{"compound": "orthorhombic TiNbO₄", "space_group": "Cmmm", "system": "[010], [001] shear strain component = +3.38%", "method": "DFT-r2SCAN", "average DOS within approximately ±0.2 eV of the Fermi level [states/eV per atom]": 0.584}
{"compound": "orthorhombic ordered TiVSi₁.₅Ge₀.₅", "space_group": "Pmm2", "system": "uniaxial [001] strain of +3%", "method": "DFT-PBEsol", "average DOS within approximately ±0.2 eV of the Fermi level [states/eV per atom]": 0.670, "strain energy E_s [meV atom⁻¹]": 5.724, "uniaxial stress (+ tensile, − compressive) [GPa]": 4.051}